DFT results

Pd4CaGe2 (space group P4_2/mnm, tetragonal), (001)-oriented surface, 7.7 Å thick film
functional: HSE
calculated band-gap energy: 0.0 eV

Ba5SrO6 (space group C2/m)
functional: r²SCAN
calculated band-gap energy: 2.5 eV

RuO3 (space group P6_322, hexagonal), (11-20)-oriented surface, 9.4 Å thick film
functional: PBEsol+DMFT
calculated band-gap energy: 0.0 eV

Pd2LaBaP2 (space group P-3m1, trigonal), (11-20)-oriented surface, 4.2 Å thick film
functional: HSE
calculated band-gap energy: 0.0 eV

Sr5Mg (space group R32), (10-10) surface, 6.0 Å film
functional: vdW-DF-C09
calculated band-gap energy: 0.0 eV

Ag3Sc2Mg2 (space group R-3m, rhombohedral)
functional: GGA-PBEsol
calculated band-gap energy: 0.0 eV

Cu6Pt (space group I4/mmm, tetragonal)
functional: HSE
calculated band-gap energy: 0.0 eV

Zn2SrF6 (space group C2/m, monoclinic)
functional: HISS
calculated band-gap energy: 8.0 eV